Crystal; Symmetry; Theory; Remark; Energy of mixing from GaSb and AlSb in the F-43m structure [meV/atom]
ordered Al₀.₅Ga₀.₅Sb; P4̄m2; HSE06; doubtful: it includes the strain energy of another functional's geometry; 1.479